| Compound | Space group | Case | Theory | Calculated smallest direct gap [eV] | observed |
|---|---|---|---|---|---|
| tetragonal Mg2CuInSe4 | I-42m, tetragonal | - | hybrid DFT (HSE06) | 1.873 | - |
| monoclinic NiPdAg2O4 | P2/m, monoclinic | +2% equibiaxial strain in (001) | DFT (r2SCAN) | 0.608 | - |
| rhombohedral InGa4PAs4 | R3m, rhombohedral | P = 3 GPa | hybrid DFT (HSE06) | 1.139 | - |
| tetragonal Ga3P2As | I-4m2, tetragonal | -1% equibiaxial strain in (001) | DFT-LDA | 1.153 | - |
| orthorhombic SrLaKSSe2 | Cmcm, orthorhombic | - | HISS+SOC | 3.402 | - |
| trigonal ZrPd2O6 | P-31m, trigonal | uniaxial strain ∥ [1-100]: +1% | DFT (PBEsol) | 1.153 | - |
| orthorhombic Sr3BrCl5 | Amm2, orthorhombic | cell parameters taken from Ba3BrCl5 | DD-RSH-CAM | 7.658 | - |
| tetragonal carborundum (SiC) | P42/mnm, tetragonal | - | AM05 | 2.781 | SiC (3C, F-43m): smallest direct gap 6.0 eV (298 K) |